{"formula": "BaZn", "sg": "P63/mmc", "case": "(11-20) slab, 11.5 Å film", "xc": "r²SCAN", "average nearest-neighbor distance [Å]": 2.997, "distance between the top and bottom atomic planes of the slab [Å]": 9.407, "smallest interatomic separation [Å]": 2.581}
{"formula": "CoTh", "case": "film with its surfaces parallel to the (001) planes, about 8 Å thick, with Ru for the outermost Co", "xc": "PBEsol", "average nearest-neighbor distance [Å]": 2.645, "geometric thickness (center to center of the outermost atoms) [Å]": 5.851, "distance from a substituent to the closest unsubstituted atom of the slab [Å]": 2.641}
{"formula": "ordered Zr0.75Ti0.25S2", "sg": "R-3m", "case": "2D form, 2 layers", "xc": "HSE06+D3", "average nearest-neighbor distance [Å]": 2.484, "geometric thickness (center to center of the outermost atoms) [Å]": 9.025, "mean spacing of neighbouring layers [Å]": 6.102}
{"formula": "Co5Mn6Ni", "sg": "Immm", "case": "(001) slab, 12.0 Å film", "xc": "r²SCAN", "average nearest-neighbor distance [Å]": 2.460, "distance between the top and bottom atomic planes of the slab [Å]": 10.26, "smallest interatomic separation [Å]": 2.445}